adsorbed HCl on amorphous InGaZnO4 at an OH coverage of 6.9 groups per nm² (coverage 0.86 per nm², reacted: split into Cl (on In) and H (on O), 1 Cl-H bond opened) was studied in RPBE-D3//r²SCAN+rVV10 (remark: not checked against measurements; one small patch, and a learned potential made the glass; the surface is metastable, as it has a lower form; other products may be lower), where its reactive adsorption energy relative to the gas-phase molecule (negative = exothermic) equals -1.37 eV.
Within a collision-limit estimate on CCSD(T)//PBE0-D3(BJ), the gas-phase reaction Al(iPr)Cl2 → AlCl2 + iPr (remark: not checked against measurements) is found to have a log10 of the upper limit to the high-pressure-limit rate constant (s⁻¹) at 200 °C of -14.8, a log10 of the upper limit to the high-pressure-limit rate constant (s⁻¹) at 300 °C of -8.9 and a log10 of the upper limit to the high-pressure-limit rate constant (s⁻¹) at 400 °C of -4.7.
interstitial H in amorphous In-Ga-Zn oxide (In:Ga:Zn = 2:1:3) (mean over sites) was studied in HSE06 (relaxed in HSE06) (remark: a learned potential made the glass; not checked against measurements), where its lowest single-hop barrier, charge +1, proton hopping to another O equals 0.56 eV.
gaseous Ni(dmamp) (name: (1-dimethylamino-2-methyl-2-propoxo)nickel) was studied in B2GP-PLYP-D3(BJ)//ωB97X-D3(BJ) (remark: not checked against measurements; spin-contaminated; an electronic state is unsure), where its vertical ionisation energy (VIE) equals 6.00 eV, its IP_ad equals 5.73 eV and its VEA equals 0.27 eV.
Within r²SCAN+rVV10, the band of the antisymmetric C-H stretch of CH3 bonded to N (the higher in wavenumber of 2 such; 2 modes per cell) at the reacting site after the step O-H* + SiMe2(NMe2)2 → O-SiMe2(NMe2)* + HNMe2 on hydroxylated α-Al2O3(0001) surface with 15.3 bridging OH groups per nm² (cell area 1.4 nm²) (remark: such values missed their lab check in r2SCAN+rVV10; the product may have lower forms) is found to have an intensity-weighted average harmonic wavenumber of 3111 cm-1, an anharmonic frequency (Morse estimate) of 2977 cm-1 and a harmonic wavenumber after deuteration (H → D) of 2301 cm-1.
Within r²SCAN+rVV10, the reaction MoO2Br2 → MoOBr2* + O* on bare Co(0001) surface (0.84 nm² supercell) (remark: not checked against measurements) is found to have an E(adsorbed products) − E(separated reactants), with the surface annealed of -2.50 eV.
One CH4 molecule in amorphous Si44N62H26 (a model of SiN:H at 20 at.% H concentration) (at one cell's bottleneck, in a ring of 9 Si and 9 N atoms, centred 1.72 Å from the nearest atom of the undisturbed glass, closest contact H to H 1.74 Å, at the transition state) was studied in r²SCAN+rVV10 (remark: the glass is a bond-switching model), where its highest harmonic vibrational wavenumber of the guest in the rigid glass equals 3230 cm-1, its ω_harm of the guest (2nd highest mode, fixed host) equals 3190 cm-1, its ω_harm of the guest (3rd highest mode, fixed host) equals 3140 cm-1, its ω_harm of the guest (4th highest mode, fixed host) equals 3030 cm-1, its ω_harm of the guest (5th highest mode, fixed host) equals 1570 cm-1 and its ω_harm of the guest (6th highest mode, fixed host) equals 1560 cm-1.
Within PBEsol, an anatase cell of 8 TiO2 units in which scandium replaces 4 of the titanium atoms and 2 oxygen atoms are missing (most stable arrangement identified, cell fully relaxed at 0 GPa) (remark: the same calculation in r2SCAN+rVV10 missed its lab check; the rutile cell is probably only metastable; the anatase cell is partly reconstructed; these methods wrongly put other TiO2 phases below rutile) is found to have an energy relative to rutile of -307.7 meV per formula unit.
Within r2SCAN, N_O in amorphous In-Zn oxide (In:Zn = 2:1) (charge -1, as a nitride ion, with N bonded to Zn at 1.90 Å, Zn at 1.96 Å, In at 2.13 Å, In at 2.15 Å) (remark: a learned potential made the glass; in a larger cell the conduction band may take its electrons) is found to have a wavenumber of the highest harmonic normal mode of the defect in a frozen host of 689 cm-1 and an atoms-in-molecules (AIM) charge on that nitrogen atom of -1.51 e.
Within optB88-vdW//rev-vdW-DF2, the reaction Ru(cymene)* + O* → Ru(cyclo[C(CH(CH3)2)CHCHC(CH2)CHCH])* + OH* on Ru(0001) (cymene: p-cymene) (remark: this method puts whole depositions too far uphill) is found to have a ΔE of reaction with adsorbates at infinite separation of 0.50 eV.
Within harmonic transition-state theory on rev-vdW-DF2, the reaction ScHCp2* + H* → ScCp2* + H2* on Al/Sc-terminated Al3Sc(111) (remark: this method missed its lab check on barriers; only an estimate, as no saddle converged) is found to have a log₁₀(k_1/s⁻¹), forward step, per site with θ = 1 for each adsorbed reactant, T = 200 °C of 0.2, a log₁₀(k_1/s⁻¹), forward step, per site with θ = 1 for each adsorbed reactant, T = 300 °C of 2.4, a log₁₀(k_1/s⁻¹), forward step, per site with θ = 1 for each adsorbed reactant, T = 400 °C of 4.0 and a log10 of the reverse rate constant in s⁻¹ at 300 °C, per site at unit coverages of 6.6.
Within r2SCAN, a Zn atom (bonded to 4 O; 3.08 Å from the defect) at an O vacancy holding two H (charge 0; as two H on metals; the missing O was bonded to 3 In; nearest metals In at 2.0 Å, In at 2.2 Å, In at 2.3 Å, Ga at 3.0 Å and Zn at 3.1 Å) in non-crystalline In–Ga–Zn oxide with [In]:[Ga]:[Zn] = 4:2:3 (remark: such values missed their lab check; a learned potential made the glass) is found to have a ⁶⁷Zn quadrupole coupling C_Q (eQV_zz/h) of 24.2 MHz and a quadrupole asymmetry parameter η of 0.35.